Calculated properties

1. LuIr2Be3 (P6/mmm): DFT-r2SCAN mass per unit volume 12.05 g/cm3, E_coh 5.58 eV per atom, D(E_F) 0.59 per eV per atom